With r2SCAN meta-GGA, we obtain for orthorhombic NaLiTe (space group Pnma, #62) a formation energy from the elements of -1.18 eV atom⁻¹. With r2SCAN meta-GGA, we obtain for ZrMoGe (space group Pnma) a formation energy from the elements of -0.65 eV atom⁻¹. With r2SCAN meta-GGA, we obtain for RbCO (space group I4/mmm) a formation energy from the elements of -0.91 eV atom⁻¹. With r2SCAN meta-GGA, we obtain for monoclinic LaSbO4 (space group P21/c, #14) a formation energy from the elements of -2.58 eV atom⁻¹. With r2SCAN meta-GGA, we obtain for cubic Ho4PtCu3 (space group Im-3m, #229) a formation energy from the elements of -0.57 eV atom⁻¹. With r2SCAN meta-GGA, we obtain for tetragonal NbVO5 (space group P4/nmm, #129) a formation energy from the elements of -2.71 eV atom⁻¹. With DFT (PBEsol), we obtain for perovskite CaCrO3 a formation energy from the elements of -2.50 eV atom⁻¹. With r²SCAN+rVV10, we obtain for cubic Al3Si (space group Pm-3m, #221) a formation energy from the elements of 0.15 eV atom⁻¹. With r2SCAN meta-GGA, we obtain for cubic MgIn5O8 (space group F-43m, #216) a formation energy from the elements of -1.89 eV atom⁻¹. With HSE06+D3, we obtain for hexagonal Bi2Si3O9 (space group P63/m, #176) a formation energy from the elements of -2.36 eV atom⁻¹. Calculations on orthorhombic Bi2Se3 (space group Pnma, #62) with r²SCAN+rVV10 yield a formation energy from the elements of -0.43 eV atom⁻¹. Experimentally, Bi2Se3 (R-3m) has a formation enthalpy of -139.95 kJ/mol. Calculations on monoclinic Ag2CdGeTe2Se2 (space group C2, #5) with r²SCAN+rVV10 yield a formation energy from the elements of -0.25 eV atom⁻¹. With r2SCAN meta-GGA, we obtain for cubic Ni2GaO4 (space group Fd-3m, #227) a formation energy from the elements of -1.48 eV atom⁻¹. Calculations on tetragonal Hf2W3Re2 (space group I4/mmm, #139) with r2SCAN meta-GGA yield a formation energy from the elements of -0.16 eV atom⁻¹. With r2SCAN meta-GGA, we obtain for monoclinic Ho2IrCu (space group P21/m, #11) a formation energy from the elements of -0.71 eV atom⁻¹. Calculations on NiAs-type MgSe with r²SCAN+rVV10 yield a formation energy from the elements of -1.46 eV atom⁻¹. Measurements on MgSe (phase not stated) find a formation enthalpy of -272.9 kJ/mol.